| Crystal | Symmetry | Theory | Remark | Calculated band gap [eV] |
|---|---|---|---|---|
| Cd3Hg2Se3Te2 | Cm | r2SCAN+D4 | doubtful: the gap is so narrow that the bands may be crossed or inverted | 0.08 |